Calculated properties

1. MgAlGaHfO6 (R3): r²SCAN+rVV10 ΔH_f -3.1 eV/atom
2. ZnW8 (I4/mmm, tetragonal): DFT-r2SCAN (remark: doubtful: it includes the strain energy of another functional's geometry) ΔH_f 0.2 eV/atom